Calculated properties

At the DFT (LDA) level, Bi2SiN2O2 (P-3m1) shows a formation energy of -0.5 eV per atom.
At the PET-OMAD-S (machine-learned potential) level, δ-tantalum mononitride (#225) shows a longitudinal speed of sound in a polycrystal of 6.107 km/s, a transverse speed of sound in a polycrystal of 3.140 km/s and an elastic Debye temperature of 478.7 K.